Simulation summary

Calculations on Y₂MgSe₄ spinel with diffusion Monte Carlo on cohesion (with LDA's fixed nodes, against r2SCAN) yield a cohesive energy correction ΔE_coh from diffusion quantum Monte Carlo of 0.09 eV atom⁻¹.